Relaxed structures from a DFT study of interstitial Zr at the Frank partial of interstitial type in Si (Fd-3m)

They can include metastable forms and reference structures, such as a clean host or a free molecule. Learned potentials proposed many of the starting structures, and made any amorphous part.

The defect in the dipole's cell (Si624Zr, charge +1, net moment 1 μB), relaxed in r2SCAN:
625
Lattice="20.0514 -20.3168 -0.0005 20.2121 20.3168 -0.0013 0 0 15.3992" pbc="T T T"
Si 25.354 -12.408 0.02
Si 18.64 -9.769 0.018
Si 14.132 -9.138 0.002
Si 20.887 -9.032 0.038
Si 14.142 -6.752 0.042
Si 27.952 3.209 0.011
Si 18.801 9.023 0.036
Si 25.571 9.243 0.009
Si 21.047 9.779 0.015
Si 14.34 12.389 0.022
Si 25.37 -10.068 0.059
Si 27.657 -9.55 0.104
Si 27.657 -7.173 0.123
Si 20.906 -6.687 0.079
Si 29.93 -6.623 0.14
Si 23.181 -6.023 0.099
Si 16.377 -5.891 0.067
Si 23.215 -3.659 0.14
Si 16.388 -3.513 0.117
Si 11.803 -2.803 0.12
Si 18.667 -2.738 0.129
Si 21.041 2.759 0.123
Si 23.318 3.55 0.124
Si 16.457 3.603 0.137
Si 23.328 5.936 0.062
Si 16.5 5.978 0.097
Si 9.78 6.55 0.131
Si 18.777 6.672 0.076
Si 25.542 6.861 0.07
Si 12.046 7.127 0.118
Si 12.044 9.505 0.103
Si 14.326 10.046 0.058
Si 29.953 -4.244 0.196
Si 25.496 -3.01 0.155
Si 18.713 -0.367 0.191
Si 20.988 0.387 0.205
Si 14.171 2.891 0.165
Si 9.758 4.156 0.176
Si 25.465 -0.635 0.316
Si 14.178 0.473 0.278
Si 11.916 -0.293 0.426
Si 27.797 -0.132 0.526
Si 8.294 -1.329 1.472
Si 31.335 1.353 1.48
Si 6.006 -1.129 1.596
Si 33.632 1.147 1.609
Si 35.838 -1.946 1.748
Si 33.728 -1.116 1.673
Si 5.945 1.131 1.653
Si 3.833 1.956 1.74
Si 37.793 1.979 1.735
Si 22.077 18.358 1.733
Si 19.73 -19.145 1.753
Si 17.552 -15.996 1.837
Si 6.383 -4.747 1.843
Si 8.503 -3.621 1.841
Si 31.162 3.671 1.808
Si 33.294 4.791 1.829
Si 22.124 16.019 1.836
Si 19.929 19.162 1.753
Si 24.113 -16.063 1.87
Si 19.748 -15.207 1.856
Si 26.441 -13.261 1.945
Si 13.082 -13.195 1.866
Si 19.748 -12.877 1.897
Si 15.265 -12.226 1.888
Si 21.984 -12.155 1.92
Si 15.274 -9.867 1.925
Si 10.815 -9.548 1.891
Si 17.502 -9.018 1.947
Si 10.858 -7.173 1.888
Si 33.333 -4.748 1.903
Si 35.623 -4.248 1.872
Si 6.359 4.734 1.899
Si 28.847 7.259 1.888
Si 22.196 9.045 1.944
Si 28.889 9.631 1.894
Si 24.414 9.927 1.933
Si 17.706 12.154 1.919
Si 24.425 12.279 1.89
Si 19.938 12.888 1.897
Si 13.257 13.243 1.948
Si 26.612 13.247 1.868
Si 19.933 15.22 1.855
Si 28.743 -10.461 2.033
Si 22.005 -9.822 1.961
Si 24.282 -9.205 1.987
Si 24.302 -6.846 2.023
Si 17.519 -6.656 1.988
Si 12.983 -6.019 1.971
Si 19.781 -5.888 2.007
Si 12.97 -3.586 2.035
Si 19.815 -3.523 2.049
Si 15.233 -2.733 2.049
Si 24.511 2.755 2.023
Si 19.89 3.535 2.047
Si 26.754 3.682 1.997
Si 19.92 5.899 2.004
Si 26.72 6.108 1.979
Si 13.114 6.197 2.046
Si 22.179 6.681 1.988
Si 15.392 6.821 2.02
Si 8.695 7.48 2.042
Si 15.414 9.184 1.985
Si 17.687 9.818 1.959
Si 10.962 10.412 2.035
Si 31.012 -7.534 2.051
Si 26.585 -6.244 2.051
Si 26.618 -3.844 2.088
Si 22.104 -2.8 2.066
Si 22.137 -0.417 2.124
Si 17.575 0.423 2.123
Si 17.603 2.799 2.064
Si 10.795 3.152 2.135
Si 13.075 3.793 2.081
Si 28.909 -3.254 2.163
Si 15.308 -0.34 2.175
Si 24.405 0.349 2.178
Si 10.878 0.718 2.426
Si 28.852 -0.86 2.535
Si 8.822 -0.062 3.335
Si 30.868 0.075 3.361
Si 5.026 -1.914 3.544
Si 32.536 -1.596 3.595
Si 2.869 -1.151 3.649
Si 36.785 1.172 3.649
Si 7.146 1.599 3.573
Si 34.627 1.94 3.55
Si 20.742 -18.342 3.683
Si 36.834 -1.142 3.672
Si 2.831 1.16 3.664
Si 34.497 4.234 3.747
Si 18.92 18.357 3.684
Si 20.823 -16.002 3.776
Si 23.042 -15.268 3.798
Si 16.456 -15.227 3.765
Si 23.075 -12.956 3.841
Si 16.428 -12.905 3.808
Si 18.642 -12.101 3.826
Si 11.958 -10.217 3.815
Si 7.572 -7.676 3.798
Si 9.709 -6.521 3.803
Si 5.176 -4.201 3.757
Si 9.727 -4.135 3.789
Si 32.247 -3.887 3.822
Si 7.445 3.88 3.82
Si 29.97 4.185 3.774
Si 29.992 6.579 3.797
Si 32.126 7.735 3.793
Si 27.74 10.281 3.818
Si 21.05 12.119 3.825
Si 23.256 12.942 3.81
Si 16.616 12.956 3.842
Si 16.643 15.27 3.798
Si 23.219 15.261 3.768
Si 18.855 16.015 3.776
Si 25.355 -12.406 3.87
Si 25.372 -10.065 3.909
Si 18.648 -9.761 3.868
Si 14.119 -9.156 3.853
Si 20.897 -9.017 3.888
Si 14.136 -6.765 3.892
Si 20.922 -6.666 3.928
Si 23.202 -5.984 3.948
Si 16.371 -5.897 3.917
Si 27.91 2.838 3.932
Si 23.337 3.532 3.946
Si 23.339 5.919 3.908
Si 16.5 5.977 3.948
Si 18.777 6.671 3.926
Si 25.56 6.83 3.894
Si 18.801 9.022 3.887
Si 25.577 9.218 3.855
Si 21.046 9.778 3.866
Si 14.326 10.046 3.909
Si 14.341 12.389 3.873
Si 27.658 -9.545 3.954
Si 27.658 -7.167 3.973
Si 29.928 -6.609 3.993
Si 29.946 -4.224 4.048
Si 23.245 -3.608 3.988
Si 16.385 -3.518 3.967
Si 25.531 -2.904 4.013
Si 11.802 -2.805 3.97
Si 18.663 -2.74 3.977
Si 18.716 -0.368 4.038
Si 20.992 0.377 4.037
Si 21.054 2.751 3.967
Si 14.171 2.89 4.015
Si 16.458 3.602 3.987
Si 9.759 4.156 4.026
Si 9.78 6.549 3.981
Si 12.046 7.125 3.969
Si 12.046 9.501 3.955
Si 25.528 -0.478 4.13
Si 14.178 0.471 4.128
Si 11.916 -0.294 4.276
Si 27.784 0.297 4.284
Si 8.293 -1.329 5.321
Si 31.379 1.356 5.346
Si 6.006 -1.128 5.446
Si 33.73 -1.115 5.524
Si 5.944 1.132 5.503
Si 33.666 1.148 5.464
Si 19.726 -19.143 5.604
Si 35.838 -1.948 5.598
Si 3.831 1.957 5.59
Si 37.789 1.982 5.587
Si 22.075 18.362 5.584
Si 19.927 19.164 5.605
Si 24.114 -16.063 5.72
Si 17.549 -15.993 5.686
Si 19.746 -15.205 5.704
Si 13.08 -13.199 5.715
Si 19.751 -12.874 5.747
Si 15.264 -12.227 5.736
Si 10.811 -9.559 5.739
Si 10.857 -7.181 5.736
Si 6.382 -4.747 5.691
Si 33.334 -4.742 5.748
Si 35.625 -4.25 5.721
Si 8.502 -3.621 5.69
Si 31.187 3.66 5.679
Si 6.36 4.734 5.748
Si 33.304 4.791 5.685
Si 28.842 7.232 5.73
Si 28.888 9.612 5.736
Si 24.426 12.273 5.736
Si 19.937 12.889 5.746
Si 26.61 13.246 5.715
Si 19.932 15.22 5.705
Si 22.121 16.024 5.685
Si 26.442 -13.26 5.794
Si 21.986 -12.15 5.769
Si 15.274 -9.869 5.774
Si 22.009 -9.816 5.81
Si 24.286 -9.194 5.834
Si 17.502 -9.018 5.795
Si 17.52 -6.657 5.837
Si 12.98 -6.024 5.82
Si 26.723 6.065 5.808
Si 22.183 6.672 5.83
Si 22.198 9.038 5.791
Si 15.415 9.183 5.835
Si 17.687 9.818 5.809
Si 24.417 9.919 5.772
Si 17.706 12.154 5.769
Si 13.256 13.247 5.796
Si 28.744 -10.46 5.881
Si 31.012 -7.532 5.895
Si 24.309 -6.832 5.869
Si 26.59 -6.22 5.894
Si 19.783 -5.886 5.855
Si 26.627 -3.811 5.927
Si 12.97 -3.589 5.884
Si 19.815 -3.522 5.897
Si 22.103 -2.794 5.914
Si 15.231 -2.735 5.898
Si 24.48 2.749 5.885
Si 17.606 2.797 5.912
Si 19.896 3.53 5.89
Si 26.735 3.618 5.857
Si 13.076 3.791 5.931
Si 19.923 5.894 5.852
Si 13.114 6.194 5.896
Si 15.392 6.82 5.869
Si 8.695 7.481 5.891
Si 10.962 10.413 5.883
Si 28.903 -3.172 5.984
Si 22.13 -0.416 5.969
Si 15.309 -0.341 6.025
Si 17.576 0.421 5.97
Si 24.394 0.351 6.02
Si 10.795 3.151 5.984
Si 28.819 -0.721 6.28
Si 10.878 0.717 6.276
Si 8.822 -0.062 7.184
Si 30.855 0.081 7.209
Si 5.026 -1.912 7.393
Si 32.526 -1.589 7.442
Si 7.146 1.598 7.423
Si 34.633 1.942 7.414
Si 20.739 -18.341 7.535
Si 2.87 -1.151 7.499
Si 36.83 -1.142 7.524
Si 2.828 1.16 7.516
Si 36.789 1.172 7.506
Si 18.917 18.357 7.536
Si 20.824 -16.001 7.624
Si 23.043 -15.267 7.646
Si 16.459 -15.226 7.618
Si 9.709 -6.524 7.649
Si 5.175 -4.199 7.605
Si 9.727 -4.136 7.636
Si 29.967 4.185 7.627
Si 34.5 4.235 7.605
Si 29.99 6.578 7.646
Si 32.125 7.734 7.642
Si 27.785 12.637 7.64
Si 16.643 15.27 7.649
Si 23.218 15.264 7.613
Si 18.856 16.015 7.626
Si 23.076 -12.955 7.69
Si 16.429 -12.904 7.657
Si 25.356 -12.403 7.719
Si 18.642 -12.1 7.675
Si 11.957 -10.218 7.664
Si 18.648 -9.76 7.716
Si 14.119 -9.157 7.701
Si 20.898 -9.016 7.737
Si 14.136 -6.766 7.74
Si 32.253 -3.881 7.669
Si 7.444 3.879 7.67
Si 25.562 6.816 7.724
Si 18.801 9.021 7.735
Si 25.579 9.209 7.691
Si 21.046 9.776 7.712
Si 27.741 10.274 7.658
Si 21.049 12.118 7.673
Si 14.341 12.39 7.72
Si 23.254 12.946 7.651
Si 16.617 12.956 7.692
Si 25.373 -10.062 7.756
Si 27.659 -9.54 7.8
Si 27.657 -7.16 7.813
Si 20.923 -6.665 7.776
Si 29.924 -6.593 7.824
Si 23.202 -5.982 7.796
Si 16.371 -5.897 7.765
Si 23.245 -3.606 7.834
Si 16.385 -3.518 7.816
Si 11.802 -2.806 7.819
Si 18.663 -2.74 7.825
Si 21.047 2.75 7.821
Si 27.897 2.849 7.809
Si 23.325 3.533 7.804
Si 16.46 3.601 7.835
Si 23.337 5.918 7.759
Si 16.501 5.976 7.797
Si 9.78 6.548 7.83
Si 18.778 6.67 7.773
Si 12.047 7.123 7.818
Si 12.047 9.499 7.801
Si 14.326 10.046 7.757
Si 29.947 -4.201 7.857
Si 25.532 -2.902 7.859
Si 18.715 -0.369 7.888
Si 20.99 0.377 7.885
Si 14.172 2.889 7.865
Si 9.758 4.155 7.875
Si 25.519 -0.478 7.971
Si 14.179 0.471 7.977
Si 11.916 -0.294 8.125
Si 27.765 0.314 8.109
Si 8.294 -1.328 9.17
Si 31.361 1.366 9.204
Si 6.006 -1.128 9.296
Si 33.651 1.15 9.318
Si 35.827 -1.945 9.448
Si 33.715 -1.114 9.376
Si 5.945 1.131 9.353
Si 3.832 1.957 9.44
Si 37.788 1.98 9.445
Si 22.077 18.359 9.434
Si 19.726 -19.145 9.458
Si 17.556 -15.994 9.535
Si 6.382 -4.746 9.537
Si 8.503 -3.62 9.537
Si 31.174 3.674 9.54
Si 33.301 4.795 9.539
Si 22.123 16.019 9.536
Si 19.929 19.162 9.455
Si 24.113 -16.063 9.569
Si 19.751 -15.205 9.553
Si 26.441 -13.261 9.642
Si 13.083 -13.194 9.563
Si 19.751 -12.875 9.596
Si 15.266 -12.224 9.585
Si 21.986 -12.151 9.617
Si 15.274 -9.867 9.622
Si 10.814 -9.552 9.586
Si 17.503 -9.018 9.644
Si 10.858 -7.176 9.583
Si 33.334 -4.744 9.596
Si 35.624 -4.248 9.569
Si 6.359 4.734 9.597
Si 28.844 7.247 9.578
Si 22.196 9.043 9.64
Si 28.89 9.624 9.581
Si 24.411 9.931 9.601
Si 17.707 12.153 9.619
Si 24.424 12.282 9.574
Si 19.938 12.888 9.595
Si 13.256 13.246 9.643
Si 26.611 13.249 9.557
Si 19.933 15.219 9.554
Si 28.743 -10.46 9.727
Si 22.008 -9.817 9.659
Si 24.285 -9.198 9.683
Si 31.011 -7.532 9.728
Si 24.306 -6.836 9.717
Si 17.52 -6.656 9.685
Si 26.589 -6.231 9.742
Si 12.982 -6.021 9.668
Si 19.782 -5.888 9.704
Si 12.97 -3.587 9.733
Si 19.814 -3.524 9.745
Si 15.232 -2.734 9.748
Si 24.487 2.746 9.734
Si 19.892 3.534 9.74
Si 26.724 3.658 9.718
Si 19.921 5.898 9.701
Si 26.718 6.095 9.653
Si 13.114 6.195 9.746
Si 22.181 6.678 9.677
Si 15.393 6.82 9.718
Si 8.695 7.48 9.739
Si 15.415 9.183 9.683
Si 17.687 9.818 9.658
Si 10.961 10.413 9.724
Si 26.626 -3.824 9.768
Si 28.917 -3.228 9.816
Si 22.102 -2.799 9.761
Si 22.129 -0.42 9.816
Si 17.576 0.422 9.819
Si 17.603 2.798 9.764
Si 10.795 3.151 9.834
Si 13.076 3.792 9.78
Si 15.309 -0.34 9.875
Si 24.395 0.342 9.869
Si 28.878 -0.788 10.025
Si 10.878 0.717 10.125
Si 8.823 -0.063 11.034
Si 30.849 0.084 11.071
Si 5.028 -1.916 11.243
Si 32.514 -1.595 11.296
Si 2.872 -1.152 11.349
Si 7.147 1.598 11.272
Si 34.615 1.94 11.273
Si 20.744 -18.343 11.384
Si 36.829 -1.143 11.37
Si 2.832 1.159 11.365
Si 36.775 1.17 11.359
Si 34.51 4.236 11.449
Si 18.917 18.357 11.383
Si 20.824 -16.003 11.475
Si 23.042 -15.269 11.497
Si 16.466 -15.227 11.464
Si 23.073 -12.957 11.54
Si 16.43 -12.905 11.506
Si 18.642 -12.103 11.524
Si 11.965 -10.198 11.514
Si 7.573 -7.665 11.488
Si 9.711 -6.516 11.497
Si 5.178 -4.204 11.455
Si 9.728 -4.13 11.485
Si 32.255 -3.891 11.52
Si 7.444 3.88 11.519
Si 29.975 4.256 11.491
Si 30.009 6.631 11.497
Si 25.539 6.877 11.542
Si 32.141 7.761 11.491
Si 25.569 9.255 11.527
Si 27.742 10.293 11.502
Si 21.051 12.12 11.523
Si 23.259 12.938 11.503
Si 16.616 12.956 11.541
Si 16.641 15.27 11.498
Si 23.221 15.257 11.465
Si 18.855 16.014 11.475
Si 25.354 -12.408 11.568
Si 25.37 -10.068 11.605
Si 18.645 -9.764 11.565
Si 27.657 -9.55 11.649
Si 14.125 -9.147 11.55
Si 20.893 -9.024 11.587
Si 14.139 -6.759 11.59
Si 20.914 -6.675 11.626
Si 23.193 -6.004 11.647
Si 16.374 -5.894 11.614
Si 23.324 3.541 11.635
Si 23.333 5.932 11.61
Si 16.5 5.978 11.647
Si 18.777 6.671 11.623
Si 18.801 9.023 11.586
Si 12.044 9.505 11.649
Si 21.047 9.779 11.562
Si 14.326 10.046 11.606
Si 14.34 12.388 11.569
Si 27.656 -7.174 11.661
Si 29.928 -6.622 11.665
Si 29.956 -4.244 11.698
Si 23.228 -3.632 11.682
Si 16.386 -3.516 11.666
Si 25.516 -2.965 11.714
Si 11.803 -2.802 11.668
Si 18.665 -2.74 11.674
Si 18.712 -0.369 11.739
Si 20.988 0.384 11.723
Si 21.043 2.756 11.672
Si 14.171 2.891 11.715
Si 27.9 3.011 11.667
Si 16.457 3.603 11.685
Si 9.759 4.156 11.724
Si 9.78 6.55 11.68
Si 12.045 7.127 11.667
Si 25.481 -0.563 11.808
Si 14.179 0.472 11.827
Si 27.846 0.001 11.91
Si 11.916 -0.292 11.975
Si 8.294 -1.329 13.021
Si 6.007 -1.129 13.145
Si 31.315 1.354 13.074
Si 33.718 -1.119 13.223
Si 5.946 1.131 13.203
Si 33.618 1.144 13.172
Si 19.728 -19.146 13.304
Si 35.83 -1.946 13.295
Si 3.834 1.956 13.289
Si 37.791 1.979 13.289
Si 22.078 18.357 13.283
Si 19.929 19.161 13.303
Si 24.114 -16.063 13.419
Si 17.552 -15.997 13.387
Si 19.748 -15.208 13.405
Si 13.09 -13.187 13.411
Si 19.747 -12.879 13.446
Si 15.271 -12.221 13.434
Si 10.823 -9.529 13.437
Si 10.861 -7.16 13.434
Si 6.383 -4.749 13.39
Si 33.333 -4.749 13.449
Si 35.623 -4.249 13.42
Si 8.504 -3.622 13.389
Si 31.199 3.681 13.373
Si 6.359 4.734 13.448
Si 33.317 4.8 13.38
Si 28.874 7.314 13.429
Si 28.893 9.672 13.433
Si 24.427 12.274 13.434
Si 19.938 12.888 13.445
Si 26.614 13.244 13.413
Si 19.933 15.219 13.404
Si 22.125 16.017 13.385
Si 26.441 -13.26 13.493
Si 21.982 -12.157 13.468
Si 15.277 -9.863 13.472
Si 22.002 -9.825 13.509
Si 24.279 -9.212 13.533
Si 17.505 -9.016 13.494
Si 17.52 -6.653 13.536
Si 12.986 -6.013 13.519
Si 26.673 3.952 13.493
Si 26.693 6.298 13.499
Si 22.179 6.682 13.53
Si 22.197 9.045 13.491
Si 15.414 9.184 13.534
Si 17.687 9.819 13.508
Si 24.418 9.921 13.468
Si 17.706 12.154 13.468
Si 13.256 13.242 13.494
Si 28.743 -10.46 13.579
Si 31.01 -7.529 13.588
Si 24.296 -6.854 13.569
Si 26.582 -6.263 13.594
Si 19.784 -5.887 13.555
Si 26.619 -3.87 13.623
Si 12.972 -3.582 13.584
Si 19.813 -3.52 13.596
Si 22.11 -2.808 13.615
Si 15.234 -2.731 13.598
Si 17.602 2.8 13.613
Si 24.484 2.84 13.589
Si 19.89 3.535 13.593
Si 13.075 3.794 13.63
Si 19.92 5.899 13.552
Si 13.113 6.198 13.595
Si 15.392 6.822 13.569
Si 8.695 7.48 13.59
Si 10.961 10.415 13.579
Si 28.923 -3.333 13.67
Si 22.089 -0.417 13.673
Si 15.309 -0.338 13.725
Si 24.377 0.281 13.737
Si 17.577 0.424 13.672
Si 10.794 3.152 13.684
Zr 26.93 1.256 13.907
Si 10.878 0.718 13.975
Si 28.874 -0.994 14.054
Si 8.823 -0.063 14.884
Si 30.833 0.026 14.925
Si 5.028 -1.916 15.093
Si 32.535 -1.609 15.148
Si 7.147 1.598 15.122
Si 34.621 1.938 15.108
Si 20.745 -18.343 15.232
Si 2.871 -1.153 15.198
Si 36.83 -1.144 15.219
Si 2.833 1.158 15.214
Si 36.78 1.169 15.202
Si 18.918 18.356 15.232
Si 20.824 -16.003 15.325
Si 23.042 -15.269 15.347
Si 16.459 -15.23 15.317
Si 7.573 -7.669 15.347
Si 5.178 -4.203 15.306
Si 9.728 -4.132 15.338
Si 34.502 4.232 15.301
Si 30.021 4.348 15.291
Si 30.036 6.691 15.348
Si 32.162 7.79 15.34
Si 16.641 15.271 15.349
Si 23.221 15.257 15.316
Si 18.855 16.014 15.325
Si 23.073 -12.957 15.391
Si 16.425 -12.908 15.358
Si 18.637 -12.107 15.375
Si 11.974 -10.179 15.364
Si 9.711 -6.518 15.352
Si 32.252 -3.899 15.373
Si 7.444 3.88 15.37
Si 27.742 10.288 15.369
Si 21.05 12.12 15.374
Si 23.259 12.938 15.357
Si 16.615 12.956 15.391
